RuAl [Pm-3m], randomly distributed substitutional Cl on Ru sites, 11.8 defects per 100 lattice sites, i.e. 24% of the Ru sublattice, static lattice, directionally averaged by LDA + Kubo-Greenwood on PBEsol geometries (remark: not checked against measurements; the true value may be far higher, owing to localization; the lattice partly rebuilt itself on relaxing) -> electrical resistivity in the T → 0 limit 286 μΩ-cm, concentration-normalised residual resistivity of the defects 24 μΩ cm per % of sites